Crystal, Space group, Case, Theory, Remark, Result
BaYAgS2Se, Cmcm, "neutral Ba interstitial, 36-atom supercell, referenced to the pure elements", HSE, doubtful: it includes the strain energy of another functional's geometry, E_f 2.14 eV
Ta4Cr3C7 (tantalum chromium carbide), R3, "Hf atom occupying a Ta lattice site (site 1 of 2), site fraction 1/8", r²SCAN+rVV10, -, density of states within about 0.4 eV of the Fermi energy 0.276 states/eV per atom; degree of spin polarisation around E_F 24.83 %; net magnetic moment of the simulation cell (spin only) 14.85 Bohr magnetons; largest local spin magnetic moment μ_spin 2.377 Bohr magnetons